Within LAK on r2SCAN geometries, an H atom (of a hydroxyl; nearest O at 1.026 and 1.47 Å; its O has Ga at 1.96 Å (which has 5 O), In at 2.40 Å (6 O), In at 2.53 Å (4 O), In at 2.57 Å (6 O)) at interstitial H (charge -1; as a hydroxyl; nearest metals In at 2.3 Å, Ga at 2.5 Å, In at 2.5 Å, Ga at 2.8 Å and Zn at 3.0 Å) in amorphous InGaZnO4 (cooled at 3 K/ps) (remark: such values missed their lab check, which had only other elements; a learned potential made the glass; metals trap two of the electrons, and in HSE06 such forms are almost never as stable as charge +1) is found to have a ²H QCC (C_Q) of 0.130 MHz and a quadrupolar asymmetry parameter η$_{Q}$ of 0.13.